First-principles data

At the PBEsol level, the (001) surface of BeAlCrSe4 (Imma) shows a γ_surf of 0.56 J m-2.